Calculated properties

We ran PET-OMat-S (machine-learned potential) on Ga substituting for Mg (site 3 of 3) in Mg5Ag6Al in C2/m (1 in 10) and found that its energy of substitution is 0.44 eV.